DFT results

Li2Se2SbPS2 in Pm, on the lattice of Li2Se2AsPS2
functional: PBEsol
DOS within ~0.4 eV of EF: 0.070 states/eV per atom

TaV3Co4Ge4 in Cm
functional: r²SCAN
DOS within ~0.4 eV of EF: 0.706 states/eV per atom
energy relative to the Pm ordering: 3.375 meV atom⁻¹

FeNi3 in P4/mmm, in the unit cell of FePt3
functional: rVV10
DOS within ~0.4 eV of EF: 1.770 states/eV per atom
spin polarization P close to the Fermi level: -14.43 %
highest spin moment of any atom: 3.332 Bohr magnetons
magnetocrystalline anisotropy energy E_MCA (positive favors an easy axis): 0.024 meV atom⁻¹
magnetocrystalline anisotropy energy density (positive for an easy axis): 0.248 MJ/m³
orbital magnetic moment μL of the most magnetic species: 0.090 Bohr magnetons
lab value: unstrained FeNi3 (Cu3Au type, Pm-3m): ordered moment = 2.99 μB (for Fe, ordered state); unstrained FeNi3 (Pm-3m): magnetic anisotropy constant = -0.0025 MJ/m³ (slowly cooled, ordered)

Sn4S5Se2Te in P3m1, [11-20] axis strained uniaxially by -0.75%
functional: rev-vdW-DF2
DOS within ~0.4 eV of EF: 0.191 states/eV per atom
strain energy: 0.341 meV atom⁻¹
uniaxial stress (tension positive): -0.589 GPa

Mn2IrCo2PdGa2 in P-4m2
functional: BEEF-vdW
DOS within ~0.4 eV of EF: 0.444 states/eV per atom
spin polarization P close to the Fermi level: 42.30 %
highest spin moment of any atom: 3.315 Bohr magnetons

ScPdGa in Pnma
functional: LDA (VWN)
DOS within ~0.4 eV of EF: 0.554 states/eV per atom

Zr3NbSi2 in Cmcm
functional: BEEF-vdW
DOS within ~0.4 eV of EF: 0.510 states/eV per atom

WRh in Pmma
functional: PBEsol
DOS within ~0.4 eV of EF: 0.585 states/eV per atom
Voigt–Reuss–Hill shear modulus: 166.9 GPa
isotropic Young's modulus in the Voigt–Reuss–Hill (VRH) scheme: 426.9 GPa
Poisson's ratio (Hill): 0.279
polycrystalline longitudinal sound velocity: 5.747 km/s
transverse elastic wave velocity in the polycrystal: 3.181 km/s

Ti2AlCN2 in I4mm, at 8 GPa
functional: r²SCAN
DOS within ~0.4 eV of EF: 0.230 states/eV per atom

V3Ru2 in C2/m
functional: r2SCAN+rVV10
DOS within ~0.4 eV of EF: 0.867 states/eV per atom

HfTa2AlC4 in P1
functional: PBEsol
DOS within ~0.4 eV of EF: 0.183 states/eV per atom
energy relative to the C2/m ordering: -4.570 meV atom⁻¹

Sc6Cu4AlIn in Pmmm
functional: PBEsol
remark: doubtful: it relaxed to a cell whose proportions differ from the given one's by over 8%
DOS within ~0.4 eV of EF: 0.815 states/eV per atom
energy relative to the I4/mmm ordering: -1.583 meV atom⁻¹

Sr2YScAg4Zn4 in C2/m, sheared by +3.38% between the [001] and [010] axes
functional: r²SCAN
DOS within ~0.4 eV of EF: 0.703 states/eV per atom
strain energy: 1.506 meV atom⁻¹
shearing stress: 0.609 GPa

Mo2Re2S7Se in P3m1, at 1.5 GPa
functional: LDA
DOS within ~0.4 eV of EF: 0.521 states/eV per atom

Nb2SSeTe2 in P3m1, P3m1 ordering, 0% unlike pairs
functional: rVV10
DOS within ~0.4 eV of EF: 0.787 states/eV per atom

Hf3Mo4N7 in C2/m
functional: r²SCAN
DOS within ~0.4 eV of EF: 0.414 states/eV per atom

W2Mo2CrN5 in P3m1
functional: optB88-vdW
DOS within ~0.4 eV of EF: 0.654 states/eV per atom

SrPdAl2 in P21/m
functional: r2SCAN+rVV10
DOS within ~0.4 eV of EF: 0.437 states/eV per atom

Zr4TiTaN6 in Amm2, biaxially strained by +2% in the (100) plane
functional: r²SCAN
DOS within ~0.4 eV of EF: 0.317 states/eV per atom
strain energy: 16.09 meV atom⁻¹
⟨σ∥⟩ (tension positive): 11.29 GPa

magnesium germanide in Pnma, biaxially strained by +1.6% in the (001) plane
functional: PBEsol
DOS within ~0.4 eV of EF: 0.217 states/eV per atom
strain energy: 3.385 meV atom⁻¹
⟨σ∥⟩ (tension positive): 1.684 GPa

Ca2CrAs3 in P-1
functional: LDA
DOS within ~0.4 eV of EF: 0.491 states/eV per atom

MnPt in P4/mmm
functional: LDA
DOS within ~0.4 eV of EF: 0.653 states/eV per atom
highest spin moment of any atom: 3.429 Bohr magnetons
lab value: ordered moment = 4.3 μB (for Mn, neutron diffraction)

Ca6SiGe5 in C2
functional: GAM
DOS within ~0.4 eV of EF: 0.511 states/eV per atom

MgTaRuCu in P4/nmm
functional: r²SCAN
DOS within ~0.4 eV of EF: 0.544 states/eV per atom
energy relative to the F-43m ordering: -96.93 meV atom⁻¹